Simulation summary

PET-OMat-S (machine-learned potential) gives Ba6AlPbSb [P-6] a V/N of 44.9 Å³/atom.
HSE06 gives In2SnS4 [Cmcm] (on the lattice of Sc2SnS4) a theoretical bandgap of 0.38 eV.
GFN1-xTB (tight binding) gives Ga2Al2NP3 [P3m1] (remark: without LO-TO splitting) an ω_max(Γ) of 456 cm⁻¹.
r²SCAN predicts that ZnGaAlS4 (zinc gallium aluminum sulfide) [I-4] ((001) plane strained biaxially by +2.4%) has an electron effective mass of 0.27 m0.
r2SCAN+D4 gives C4H11NO2 [P2_1/c] a theoretical minimum direct band gap of 5.818 eV.
HISS predicts that intermetallic MoPtAu [Cmmm] has a Debye temperature from elastic wave velocities of 305.5 K.
HSE06 predicts that Pb2ZnOsO6 (lead zinc osmium oxide) [I4/m] has a magnetization M of 0.20 μ_B/atom.
PBEsol predicts that intermetallic Ag8Pb [I4/mmm] has a bulk modulus B of 103 GPa.
PBEsol predicts that GaAl6BN8 [P3m1] has an elastic stiffness constant C13 of 108.6 GPa, an elastic stiffness constant C33 of 417.7 GPa, an elastic stiffness constant C44 of 102.1 GPa, a ν_H of 0.308, a calculated Vickers hardness (empirical relation) of 13.82 GPa and a polycrystalline longitudinal sound velocity of 9.495 km s⁻¹.
HSE06+D3(BJ) predicts that bismuthinite (bismuth sulphide) [Pnma] (4 GPa) has a theoretical minimum direct band gap of 1.767 eV. As measured, Bi2S3 (Pnma) has a smallest direct gap of 1.7 eV (electrodeposited film).
MACE-MPA-0 (machine-learned potential) gives Ba4Al6O12Te [I-43m] a formation energy per atom of -3.10 eV atom⁻¹.
LDA gives Sr7Bi3O2 (strontium bismuth oxide) [I4/mmm] a formation energy per atom of -1.68 eV atom⁻¹.